Within PBE, Mg2TiSiO6 (space group R3) (at a pressure of 3 GPa) is found to have a V/N of 9.6 Å³ per atom.
ordered SnS0.25Se0.5Te0.25 (space group Pmm2) ((001) biaxial strain, ε_∥ = +2%, ε_⊥ = 0) was studied in PBEsol, where its average nearest-neighbor distance equals 2.904 angstrom, its min. Sn–1NN distance equals 2.789 angstrom and its longest Sn–X distance (X = first-shell neighbor) equals 3.269 angstrom.